First-principles data

Q: What does DFT (r2SCAN) give for Li4Ba3Bi4 [Immm]?
A: The volume is 30.7 Å³/atom.

Task: estimate the DFT (r2SCAN) result for the (031) surface of Mg5ZnN4 [Pmmn] (remark: may be polar).
Answer: surface energy 1.21 J/m2

Task: estimate the r2SCAN+rVV10 result for RbAu3Se2 [P-3m1].
Answer: density 8.26 g/cm³, energy above competing phases 16 meV/atom and cohesive energy 3.35 eV/atom

Q: What does DD-RSH-CAM with spin-orbit coupling give for Ca2Ge3O8 [C2/m]?
A: The theoretical band gap is 6.82 eV.

Task: estimate the DFT (r2SCAN) result for Zn2TeSe [P-4m2].
Answer: bulk modulus 57 GPa

Q: What does r2SCAN+U give for Ag2CdO4 [I41/amd]?
A: The formation energy is -0.43 eV/atom.

Task: estimate the hybrid DFT (HSE06) result for BiInTe [P3m1].
Answer: theoretical band gap 0.00 eV

Q: What does DFT (r2SCAN) give for TiMoB [Cmcm]?
A: The net magnetic moment is 0.00 μB/atom.

Q: What does r2SCAN+rVV10 for the defects, against the other code's G0W0 band edges give for Cd3Te2Se [Cc]?
A: The p-type doping limit above G0W0's valence-band top is 0.37 eV and the n-type doping limit below G0W0's conduction-band bottom is -0.87 eV.

Q: What does DFT (r2SCAN) give for LuAuO2 [P63/mmc]?
A: The volume is 15.6 Å³/atom.

Q: What does hybrid DFT (HSE06) give for Y4Zr3O12 [P-1]?
A: The lattice thermal conductivity along a at 300 K by the Boltzmann equation in HSE06 is 6.14 W/(m K), the lattice thermal conductivity along b at 300 K by the Boltzmann equation in HSE06 is 7.02 W/(m K), the lattice thermal conductivity along c at 300 K by the Boltzmann equation in HSE06 is 5.35 W/(m K), the free path beyond which half of the heat is carried at 300 K by the Boltzmann equation in HSE06 is 53.7 nm, the mean lattice thermal conductivity with one isotope of each element at 300 K by the Boltzmann equation in HSE06 is 6.25 W/(m K) and the share of the heat-carrying phonons' scattering that is by four-phonon collisions at 300 K by the Boltzmann equation in HSE06 is 3.7 %.

Task: estimate the r2SCAN+rVV10 result for the (111) surface plane of Ca2PbO4 (calcium plumbate) [Pbam].
Answer: ionization energy 5.38 eV

Q: What does DFT (r2SCAN) give for Sc2HfS4 [Cmmm]?
A: The shear modulus is 55 GPa and the Young's modulus is 134 GPa.

Task: estimate the DD-r2SCANH result for Ho2O2S (holmium oxysulfide) [P-3m1] (remark: 4f levels left out).
Answer: theoretical band gap 4.83 eV

Task: estimate the r2SCAN+rVV10 result for a Sc2Ni2In(201) slab [P4/mbm] (spin-unpolarized).
Answer: surface energy 1.58 J/m2

Q: What does hybrid DFT (HSE06) give for NdCu3S3 [P-31m] (remark: 4f levels left out)?
A: The theoretical least direct gap is 2.37 eV and the theoretical band gap with spin-orbit coupling is 2.04 eV.